DFT results

With SOGGA11, we obtain for Sr substituting for Ca in CaTaAs2 [R-3m] (1 in 7) a DOS within ~0.4 eV of E_F of 0.437 states/eV per atom.
Calculations on the (100) surface of YFe4As2 [P42/mnm] (10.7 Å film) with PBEsol yield a work function Φ of 4.63 eV.